* monoclinic hafnia in P2₁/c, Sn incorporated on the Hf sublattice, charge -1, spin 1/2, about C1 symmetry, nucleus: Hf with 7 O at 2.06 to 2.23 Å, 4.0 Å from the atom with the most spin, mean of 2 alike: r²SCAN on HSE06 geometries (remark: this charge is never the stable one; the isotropic part lacks core polarization) Hf-177 isotropic HFCC 5.79 MHz, ¹⁷⁷Hf anisotropic hyperfine parameter b (A∥ = a + 2b) 0.70 MHz